First-principles data

* ordered YPTe₀.₇₅Se₀.₂₅ [Cm]: DFT-PBEsol DOS within ~0.4 eV of E_F 0.260 states/eV per atom, formation energy referenced to the P21/m phases of YPSe and YPTe 21.05 meV/atom
* Cu₅Pt₇ [Pmm2], neutral interstitial H atom, 36-atom cell: MGGAC DOS within ~0.4 eV of E_F 0.621 states/eV per atom
* Zr2TiSe3Te3 [P3m1], As substituting for Se (site 3 of 3), 1 in 12: rVV10 DOS within ~0.4 eV of E_F 0.335 states/eV per atom
* C₃NiZr₄ [P6₃/mmc], substitutional P on the C site (site 1 of 2), 1 in 18: DFT-PBEsol DOS within ~0.4 eV of E_F 0.327 states/eV per atom